Within RPBE//rev-vdW-DF2, Mo(CH2CHCH2)Cp(CO)2 adsorbed on Mo(321) (remark: the same calculation in rev-vdW-DF2 missed its lab check; some starts fell apart, so it may be short-lived) is found to have an adsorption energy (negative if bound) of -2.35 eV and a formation energy (against Mo(s), CH4(g), H2O(g) and H2(g)) of 11.36 eV.
an isolated pair of neutral Na and Os atoms (lowest electronic state found, relative to the separate atoms) was studied in scalar-relativistic LDA (remark: not checked against measurements), where its interaction energy (0.25 Å apart) equals 7952.6 eV, its interaction energy (0.3 Å apart) equals 5064.6 eV, its interaction energy (0.35 Å apart) equals 3378.9 eV, its interaction energy (0.4 Å apart) equals 2348.3 eV, its interaction energy (0.45 Å apart) equals 1678.6 eV and its interaction energy (0.5 Å apart) equals 1218.1 eV.
a bilayer of WSSe (Se-W-S from the bottom) on MoSSe (Se-Mo-S from the bottom) sliding from AbA BaB to AbA CbC stacking (sites lettered from the bottom, anions in capitals, strained to a common lattice) was studied in optB86b-vdW (remark: not checked against measurements; sensitive to the choice of valence shells), where its interlayer binding energy (in AbA BaB stacking) equals 25.47 meV/Å², its sliding barrier (out of AbA BaB stacking) equals 24.82 meV per unit cell, its sliding barrier per area (out of AbA BaB stacking) equals 2.750 meV/Å², its sliding barrier (out of AbA CbC stacking) equals 4.71 meV per unit cell and its peak interlayer shear stress (out of AbA BaB stacking) equals 597 MPa.
A Zn atom (bonded to 4 O; 3.11 Å from the defect) at an O vacancy holding one H (charge -1; as H on metal; the missing O was bonded to 1 In and 2 Ga; nearest metals Ga at 1.9 Å, In at 2.0 Å, Ga at 2.7 Å, Zn at 3.1 Å and Zn at 3.3 Å) in a-InGaZnO (In:Ga:Zn = 2:1:1) was studied in LAK on r2SCAN geometries (remark: such values missed their lab check; a learned potential made the glass; it may ionize in a larger cell; metals trap two of the electrons, and in HSE06 such forms are almost never as stable as charge +1), where its quadrupole coupling C_Q of ⁶⁷Zn equals 28.8 MHz.
RuO4 adsorbed on a full inhibitor layer of C6H6 (bound by C6H6 → C6H6*; 2.5 per nm²), less one molecule per cell, on bare Ru(0001) (1.57 nm² cell) was studied in transition-state theory on r2SCAN+rVV10 (remark: not checked against measurements; with estimated vibrations), where its Arrhenius activation energy of molecular desorption (250 °C) equals 4.80 eV, its log10 of the prefactor of molecular desorption in s⁻¹ (250 °C) equals 17.7, its log10 of the rate constant of molecular desorption in s⁻¹ (150 °C) equals -39.5, its log10 of the rate constant of molecular desorption in s⁻¹ (250 °C) equals -28.6 and its log10 of the rate constant of molecular desorption in s⁻¹ (350 °C) equals -21.1.
the aqueous reaction Si(NH2)3-N(SiH3)2 + H3PO4 + H3O⁺ (Si–N cleavage, silicon nitride cluster model) (3 further explicit waters, etchant at 1 mol/L, its parts already together, associative path) was studied in B3LYP-D4/C-PCM (remark: this method missed its lab check; probably overstates the barrier, as another protonated group would leave first; ωB97M-V's Si-N barriers are far below those from measured etch rates), where its Gibbs energy rise at 25 °C (between the two points that set ωB97M-V's barrier) equals 48.9 kJ/mol.
Ir–H bond cleavage in adsorbed IrH on Ir(111), leaving Ir* and H* was studied in rev-vdW-DF2 (remark: this method puts whole depositions too far uphill), where its reaction energy (each species adsorbed separately) equals 0.06 eV.
iPr-amd adsorbed on Si-terminated NiSi2(111) (iPr-amd: N,N'-diisopropylacetamidinate) was studied in rev-vdW-DF2 (remark: this method missed its lab check), where its formation energy (against CH4(g), NH3(g) and H2(g)) equals 5.38 eV.